We ran PBEsol on neutral antisite Se on the Sn sublattice (next to 4 S, 1 Se and 1 Te) in Sn₄S₄SeTe₃ (space group No. 8) (24 atoms/cell) and found that its average DOS within approximately ±0.4 eV of the Fermi level is 0.219 states/eV per atom.
We ran PBE on Sb substituting for Mg (next to 2 P and 2 Se) in Mg₄P₂Se (space group No. 123) (1 of 16 replaced) and found that its average DOS within approximately ±0.4 eV of the Fermi level is 0.342 states/eV per atom.
We ran PBE on Hg substituting for In in InGaScSb₃ (space group No. 107) (1 of 5 replaced) and found that its average DOS within approximately ±0.4 eV of the Fermi level is 0.480 states/eV per atom.
When Sb substituting for S (site 3 of 6) in TaWS₃Se (space group No. 156) (16.7% Sb-doped) is calculated with LDA+SOC, the average DOS within approximately ±0.4 eV of the Fermi level is 0.301 states/eV per atom.